Simulation summary

AsH3/hydroxylated α-Al2O3(0001), bridging OH density 15.3 nm⁻² (adsorbed without dissociation, 0.73/nm²) was studied in r2SCAN+rVV10, where its closest nonbonded contact between adsorbate As and surface O equals 2.96 Å and its largest Δr(As–H) upon adsorption equals 0.009 Å.